Calculated properties

- CaAs₂ [Pnma], (010) face, 7.6 Å slab: PET-OMAD-S (machine-learned potential) surface energy 0.56 J/m2
- ZrGa₂Al₃ [C2/c], (001) face, 11.7 Å slab: DFT-PBEsol surface energy 0.96 J/m2
- AuAg₂ [Immm], (100) face, 5.7 Å slab: WC (remark: doubtful: it includes the strain energy of another functional's geometry) surface energy 1.19 J/m2
- Ag₂V₂TiS₆ [C2/m], (110) face, 9.5 Å slab: PET-MAD-S 1.6 (machine-learned potential) (remark: doubtful: the cell, or its vacuum, may be too small for this result) surface energy 0.42 J/m2